We ran transition-state theory on rev-vdW-DF2//r2SCAN+rVV10 on the reaction Mo(PhEt)2 → C16H19Mo* + H* (by C-H scission; Mo(PhEt)2 = bis(ethylbenzene)molybdenum) at a full inhibitor layer of (dimethylamino)trimethylsilane (bound by SiMe3(NMe2) → SiC5H14N* + ½ H2; 2.0 per nm²) on bare W(110) (1.48 nm² cell, gas at 10 Pa) (remark: not checked against measurements; a structure isn't fully relaxed; an unconfirmed saddle; assumes that the H is carried off; other bonds change too; the inhibitors move aside, over an unknown barrier; with estimated vibrations) and found that its lg(r_net / s⁻¹) per site, competing pathways excluded, T = 150 °C is -11.4, its lg(r_net / s⁻¹) per site, competing pathways excluded, T = 250 °C is -9.8 and its lg(r_net / s⁻¹) per site, competing pathways excluded, T = 350 °C is -8.7.
We ran HISS on N on O's site in amorphous In-Zn oxide (In:Zn = 1:5) (at an O site originally bonded to Zn at 1.96 Å, Zn at 1.98 Å, Zn at 2.00 Å, In at 2.23 Å, Fermi level at the conduction band minimum, against ½N2 and ½O2) (remark: a learned potential made the glass; not checked against measurements, and a related check on crystals missed; a single hole may be bound too weakly; one site in one model) and found that its defect formation energy, q = 0 is 4.77 eV.
We ran PBE0-D3(BJ)//ωB97X-D3(BJ) on the Cl⁻ + GeCl₃(NH₃)⁺ ion-pair channel of gas-phase GeCl₄(NH₃) under electron impact (remark: not checked against measurements) and found that its 0 K thermochemical threshold energy is 6.30 eV.
We ran harmonic transition-state theory on RPBE//rev-vdW-DF2 on the elementary step *SiF → *F + *Si on Mo(321) and found that its decadic logarithm of the forward rate coefficient in s⁻¹ at 200 °C is 6.0, its decadic logarithm of the forward rate coefficient in s⁻¹ at 300 °C is 7.2, its decadic logarithm of the forward rate coefficient in s⁻¹ at 400 °C is 8.0 and its log₁₀(k_−1/s⁻¹), reverse step, per site with θ = 1 for each reacting adsorbate, T = 300 °C is 1.9.
We ran PBE0-D3(BJ) on the gas-phase reaction Ti(OiPr)4 → Ti(OH)(OiPr)3 + propene (remark: not checked against measurements) and found that its ΔH_298K for the reaction is 81.7 kJ mol⁻¹ and its reaction entropy at 298 K and 1 bar is 190 J/(mol K).
We ran DFT (r2SCAN) on an O atom (bonded to 2 In and 2 Zn; 3.89 Å from the defect) at interstitial H (charge +1; as a hydroxyl; nearest metals Zn at 2.6 Å, In at 2.8 Å, Zn at 2.8 Å, In at 2.9 Å and Ga at 3.0 Å) in amorphous 5:1:3 indium-gallium-zinc oxide (remark: not checked against measurements; a learned potential made the glass; includes a lasting rearrangement of the glass; without the cell's charged background, about 0.2 eV higher per unit of positive charge; with the core hole its sign may differ) and found that its initial-state O 1s binding energy relative to the average for oxygen in the defect-free film is -0.64 eV and its initial-state O 1s core-level shift (CLS) from the same atom's binding energy in the pristine structure is 0.07 eV.
We ran PBEsol + transition-state theory with r2SCAN vibrations on Mo₃Si (Pm-3n) (0.2 at.% excess Si) (remark: the same calculation in r2SCAN missed its lab check on diffusion in compounds; a lower path may exist) and found that its diffusion activation energy Q at 300 °C for net transport of entire formula units (not tracer diffusion) is 3.19 eV, its base-10 logarithm of the diffusion coefficient for net transport of the compound as whole formula units, non-tracer, in cm²/s, at 100 °C is -47.4, its base-10 logarithm of the diffusion coefficient for net transport of the compound as whole formula units, non-tracer, in cm²/s, at 300 °C is -32.4 and its base-10 logarithm of the diffusion coefficient for net transport of the compound as whole formula units, non-tracer, in cm²/s, at 400 °C is -28.2.
When an F atom (bonded to Zn and Ga of the surface) of reacted CF2 (split into CF (on Ga and O) and F (on Ga and Zn)) on clean a-InGaZnO₄ slab (coverage 0.86 per nm²) is calculated with HSE06 ΔSCF on r2SCAN+rVV10 geometries (remark: its lab check passed, but had no case like this; one small patch, and a learned potential made the glass; other products may be lower), the binding energy Eb of the fluorine 1s level with respect to the vacuum level of the surface without adsorbates (calibrated to one measured line) is 690.15 eV.
When a gallium monovacancy in β-Ga₂O₃ (on the Ga site with 4 O neighbours at a mean 1.84 Å, net spin 1 μB at charge 0 and 2 μB at charge -1, in a metastable form at charge 0) is calculated with DD-r2SCAN (remark: one charge is never the lowest (negative U); may be a broken-symmetry spin state), the mass-weighted displacement ΔQ between charge states 0 and -1 is 2.68 amu^½ Å and the largest atomic displacement between the 0 and -1 charge states is 0.25 Å.
We ran DFT (r2SCAN) on the Σ3 (112)[1-10] symmetric tilt CSL boundary in CsCl-type NiAl with Ni substituted by Ti (substituting on the most compressed Ni site, one solute atom per 0.80 nm²) (remark: not checked against measurements) and found that its E_seg vs. substitutional solute in bulk NiAl (E_seg < 0: segregation favored) is 0.07 eV.
When the TiBr₄ adsorption complex on OH-covered amorphous SiO₂, with 4.1 OH groups/nm² (coverage 0.69 per nm², intact) is calculated with ωB97M-V//r2SCAN+rVV10 (remark: the same calculation in r2SCAN+rVV10 missed its lab check; one small patch, and a learned potential made the glass; the surface is metastable, as it has a lower form), the adsorption energy (negative if bound) is -0.77 eV.
When CdCl2-type NiI₂ is calculated with rev-vdW-DF2 (remark: not checked against measurements; open d shells are described poorly without a U), the formation enthalpy (from solid Ni and I₂ gas) is -0.39 eV/atom.
When bismuth replacing zirconium in HfZrO₄ (P2₁) (an ordered alloy) is calculated with DFT (r2SCAN), the Bader charge on Bi for defect charge state q = +1 is 2.62 e and the Bader charge on Bi for defect charge state q = -1 is 2.04 e.
When PtCl₂(CO) + NH₃ → PtH(NH₂)Cl₂(CO) (gas phase, oxidative addition) is calculated with ωB97X-D3(BJ), the entropy of reaction at 298 K and 1 bar is -153.3 J/(mol K) and the zero-point energy correction to the reaction enthalpy is 2.8 kJ mol⁻¹.
When gaseous Si(CH3)3(cyclo[NSiH2NHSiH2]) is calculated with ωB97X-D3(BJ), the μ is 0.30 D.
When Ge–Ge bond cleavage in the SiGe cluster model GeH(SiH₃)₂-GeH₃ by F⁻ in aqueous solution (3 further explicit waters, etchant at 1 mol/L, direct path with no adduct) is calculated with ωB97M-V/SMD//B3LYP-D4 (remark: this method missed its lab check), the ΔG(separated reactants → reactant complex) at 25 °C is 36.1 kJ mol⁻¹, the Gibbs energy of the first transition state relative to the separated reactants (Ge-F forms, Ge-O forms and Ge-Ge breaks, 25 °C) is 148.8 kJ/mol, the Gibbs free energy of the intermediate (bond cleaved, new group on the central atom) relative to the separated reactants at 25 °C is 141.8 kJ mol⁻¹, the ΔG‡(TS2, H transfer) measured from the separated reactants at 25 °C is 164.0 kJ mol⁻¹ and the Gibbs free energy of the product complex relative to the separated reactants at 25 °C is 73.1 kJ mol⁻¹.
When hcp Pb (P6₃/mmc) (r2SCAN structure) is calculated with r2SCAN + SOC + Boltzmann transport with a constant mean free path (remark: the same calculation in r2SCAN missed its lab check), the Hall carrier concentration nH at 295 K (from the magnitude of the mean RH) is 12.5 ×10²² cm⁻³ and the Hall mobility at 295 K normalized to a 1 nm mean free path is 0.541 cm² V⁻¹ s⁻¹.
We ran ωB97M-V//r2SCAN+rVV10 on the reaction N-H* + MoO2Cl2 → N-MoO2Cl* + HCl at a full inhibitor layer of CF3C2H4SH (bound by CF3C2H4SH + NH2* → C3H4SF3* + NH3; 3.4 per nm²) on amorphous Si₃N₄ with 4.3×10¹⁴ cm⁻² NH₂ and 4.3×10¹⁴ cm⁻² NH (1.16 nm² cell) (remark: not checked against measurements; an unconfirmed saddle; its edge-sharing tetrahedra may be unusually reactive; one patch of a glass that a learned potential made; the slab has a lower form) and found that its transition-state energy relative to the separated reactants is 0.98 eV and its energy barrier with respect to the adsorbed state is 1.54 eV.
We ran a collision-limit estimate on PBE0-D3(BJ) on the gas-phase reaction ZnCpMe → ZnCp + Me (remark: not checked against measurements) and found that its upper limit of log10 k∞ (k∞ in s⁻¹) at 200 °C is -14.1, its upper limit of log10 k∞ (k∞ in s⁻¹) at 300 °C is -8.4 and its upper limit of log10 k∞ (k∞ in s⁻¹) at 400 °C is -4.4.
When the loss of CO from CoBr(CO) to give CoBr in the gas phase is calculated with B2GP-PLYP-D3(BJ)//ωB97X-D3(BJ) (remark: not checked against measurements; spin-contaminated; an electronic state is unsure), the BDE(0 K) is 2.68 eV.
When a platinum interstitial in alpha-GaN (net spin 1 μB at charge +1 and 0 μB at charge 0) is calculated with DD-r2SCAN (remark: such values missed their lab check), the Eem for electron capture at q = +1 (vertical, if radiative) is 1.49 eV, the vertical photoionization energy for electron emission from charge state 0 is 2.89 eV, the vertical photoluminescence energy for hole capture at charge 0 is 0.80 eV and the vertical optical transition energy for hole ionization at q = +1 is 2.20 eV.
When one N2 molecule in a-SiCN:H with 21 at.% H (modeled as Si₄₆N₃₂C₂₆H₂₈) (at one cell's bottleneck, in a ring of 11 Si, 5 C and 6 N atoms, centred 1.77 Å from the nearest atom of the undisturbed glass, closest contact N to H 2.08 Å) is calculated with PBE0-D3(BJ) on r2SCAN+rVV10 geometries (remark: not checked against measurements; the glass is a bond-switching model; for the intact gas, which may also react with the glass; the top is approximate, as no saddle converged), the permeation activation energy EP (maximum along the most favorable pathway through the glass, measured from the free gas) is 0.58 eV.
When a Zn atom (bonded to 4 O; 2.44 Å from the defect) at interstitial H (charge -1; as a hydroxyl; nearest metals Zn at 2.4 Å, Zn at 2.4 Å, Zn at 2.4 Å, Ga at 2.9 Å and Zn at 2.9 Å) in amorphous Ga-Zn-O with Ga:Zn = 1:5 is calculated with HSE06 on r2SCAN geometries (remark: such values missed their lab check; a learned potential made the glass; metals trap two of the electrons, and in HSE06 such forms are almost never as stable as charge +1), the ⁶⁷Zn quadrupole coupling C_Q (eQV_zz/h) is 17.1 MHz.
We ran r2SCAN+rVV10 on rescaled rev-vdW-DF2 geometries on one tin atom incorporated on the nickel sublattice of NiSi at 1.7 Å below the Ni/Si-terminated (111) face (axes b < a < c, Sn relaxes off the site) (remark: the same calculation in rev-vdW-DF2 missed its lab check on pure metals; metastable, as the impurity lies over 1 eV lower away from the site) and found that its substitution energy (Sn taken from solid α-Sn, Ni returned to ferromagnetic solid Ni) is 2.85 eV.